Calculated properties

(-111) facet of monoclinic HfO$_{2}$ bearing 2.3 terminal and 2.3 bridging hydroxyl (OH) groups per square nanometer, reaction [C4H9S]* + MoO2Cl2 → Cl* + [C4H9S]MoO2Cl* at a full inhibitor layer of butanethiol (bound by BuSH + OH* → C4H9S* + H2O; 3.8 per nm²), less one molecule per cell,, supercell area 1.31 nm², p$_{gas}$ = 10 Pa by transition-state theory on HSE06-D3(BJ)//r2SCAN+rVV10 (remark: not checked against measurements; from a constrained structure, not a true saddle; in the adsorbed product the ligand only bridges to the surface; with estimated vibrations) -> log10 of the reverse rate constant in s⁻¹ (400 °C) 8.6